Simulation summary

According to DFT (PBEsol), a neutral Ga vacancy in Li3Ga2 in R-3m (35-atom cell, Ga-rich) has a formation energy of 1.37 eV.

At the SCAN level, an Ag-for-Mg substitution (6-fold site) in anti-La2O3-type Mg3Sb2 ((0001)-oriented, in-plane biaxial strain of -1.5%, 1 of 27 sites doped) (remark: doubtful: the moment doesn't fit the electron count, so bands are partly filled on this k-mesh) shows a net spin moment of the cell of 0.500 μB and a largest spin moment on one atom of 0.047 μB.

At the r2SCAN meta-GGA level, an isolated sheet of Sn3Pb2SrO6 (remark: doubtful: it includes the strain energy of another functional's geometry) shows an energy of mixing from PbSnO2 and SrSnO2 as such sheets of -28.43 meV/atom.

According to SevenNet-l3i5 (machine-learned potential), monoclinic NiRuGeSi in P21 has a shear modulus (Hill average) of 53.58 GPa, a Young's modulus (Hill average) of 145.8 GPa, a Poisson's ratio (Hill average) of 0.361, a longitudinal speed of sound in a polycrystal of 5.456 km/s, a transverse speed of sound in a polycrystal of 2.547 km/s and an elastic Debye temperature of 362.3 K.